First-principles data

formula, symmetry, system, functional, remark, result
Fe₅Co₃Pt₂, "P4/mmm, #123", "(101) surface plane, 10.8 Å thick film", DFT-r2SCAN, -, WF 4.25 eV
BaGaAlTe₄, -, "(100)-cut slab, roughly 8 angstroms thick, using the ordered phase's crystallographic axes, outermost tellurium atoms replaced by sulfur", DFT-PBEsol, -, average nearest-neighbor distance ⟨dNN⟩ 2.572 Å; vertical distance between the top and bottom atoms 6.341 Å; nearest-neighbour separation between a substitutional atom and the host film 2.298 Å
Nb₄AlSiC₂, "P-6m2, #187", -, DFT-r2SCAN, -, DOS near EF (about ±0.4 eV) 0.362 states/eV per atom
WCo₅Pt₆, "Cmmm, #65", -, r²SCAN+rVV10, -, volume per atom 13.6 Å³/atom
SrPt₂GaAl, "I-4m2, #119", "(100) surface plane, 6.3 Å thick film", DFT-HSE06, doubtful: it includes the strain energy of another functional's geometry, specific surface energy 1.04 J/m^2
SrCuInSe3, P21/m, -, rMS-RPBEl, doubtful, harmonic mean of the directional hole effective masses 0.823 m₀
Pb₃Sn₃S₂Se₄, "P-3m1, #164", "(10-10) surface plane, 7.3 Å thick film", DFT (LDA), -, calculated E_gap 0.64 eV
Ti₅Co₆Ni, "Immm, #71", "(001) surface plane, 17.8 Å thick film", vdW-DF3-opt1, -, WF 4.55 eV
K3CrH6, Fm-3m, -, DFT-PBEsol, -, incompressibility 25 GPa
SnSi₃CGe₃, "Pmm2, #25", "neutral V(C), relative to the pure elements, supercell of 32 atoms", DFT-r2SCAN, -, defect formation enthalpy ΔHf 0.66 eV
TiVC, R3m, "(11-20) surface, 7.5 Å film", DFT-r2SCAN, -, average nearest-neighbor distance ⟨dNN⟩ 2.004 Å; geometric slab thickness excluding atomic radii 6.056 Å; closest atom–atom distance 1.925 Å
BaCaZnAs₂, "Cmc2₁, #36", -, DFT-HSE06, -, calculated E_gap 1.07 eV